Simulation summary

Within DFT (r2SCAN), the recoil ejection of H2O from the surface of GaN(0001):OH(0.75 ML)+H₂O(0.25 ML) on top Ga atoms (kick along the outward normal to the group H2O as a whole, which has 1 O-Ga bond to the surface and whose O lies 0.52 Å below the highest atom, 1.05 nm² cell at 0 K) is found to have an O–Ga internuclear separation for the bond holding it to the surface before the recoil is applied of 1.95 Å, a mean oxygen-hydrogen bond length within the group before the kick of 1.01 Å, a Q_Bader(group) before recoil of 0.06 e, a net Bader charge of the kicked oxygen atom prior to recoil of -1.37 e and a mean Bader charge on the bonded Ga neighbors before the kick of 1.67 e.